According to PBE, a 2D sheet of tantalum disulfide (TaS2) (biaxial strain ε_∥ = -1%) has a softest optical mode frequency at q = 0 (negative if unstable) of 219.9 cm-1.
At the GFN1-xTB (tight binding) level, ordered Sn0.25Si0.75 (P-4m2, #115) shows a softest optical mode frequency at q = 0 (negative if unstable) of 73.05 cm-1.
At the PET-OMat-S (machine-learned potential) level, LaFe3Si2 (P6/mmm) (remark: not the ground state) shows a softest optical mode frequency at q = 0 (negative if unstable) of 88.52 cm-1.
At the LDA level, CuSbCl4 (C2/m) shows a softest optical mode frequency at q = 0 (negative if unstable) of -34.23 cm-1.
According to PBEsol, ordered Cd0.8Zn0.2Te (R3m, #160) has a softest optical mode frequency at q = 0 (negative if unstable) of 22.52 cm-1.
According to MACE-MPA-0 (machine-learned potential), SmAuGa3 (I-4m2, #119) has a softest optical mode frequency at q = 0 (negative if unstable) of -26.23 cm-1.
According to SevenNet-l3i5 (machine-learned potential), Ni3Si (Pm-3m) has a softest optical mode frequency at q = 0 (negative if unstable) of 160.8 cm-1.
According to PBE, ordered In0.5Al0.5P0.5As0.5 (P3m1, #156) has a softest optical mode frequency at q = 0 (negative if unstable) of 67.44 cm-1.